RPBE//rev-vdW-DF2 gives the reaction Ir(CH2CHCH2)* + H* → Ir* + CH3CHCH2* on Ir(100) (remark: the saddle is only one stage's, and another may be higher; DFT didn't follow the whole path; an earlier saddle may be higher) an activation energy relative to the separately adsorbed reactants of 1.24 eV.

RPBE//rev-vdW-DF2 gives the reaction Rh(EtCp)(CO)2* + O* → Rh(EtCp)(CO)* + CO2* on Rh(111) precovered with 7.6 O per nm² (simulation cell of 1.57 nm² in the surface plane) (remark: the layer rearranges into a higher form than its reference, and a lower one may exist; the layer has a lower arrangement that the search missed; the search may have missed a lower arrangement of the layer) an activation energy relative to the separately adsorbed reactants of 1.32 eV.